Computed values

Q: What does DFT-HSE06 give for AlBN$_{2}$ in I$\bar{4}$2d?
A: The calculated smallest direct gap is 4.17 eV.

Q: What does DFT-HSE06 give for CClF$_{3}$ in R3m?
A: The calculated smallest direct gap is 8.77 eV.